Calculated properties

r2SCAN+SOC predicts that the V_La⁰ defect (next to 12 Al, 1 La and 3 Sr) in SrLa3Al8 in Cm (vs. pure elements, 36 atoms/cell) (remark: doubtful: it includes the strain energy of another functional's geometry) has a defect formation energy of 2.17 eV.

HSE gives the Cd_Cu defect in Cu3Sn in P63/mmc (site fraction 1/18) a DOS within ~0.4 eV of E_F of 0.206 states/eV per atom.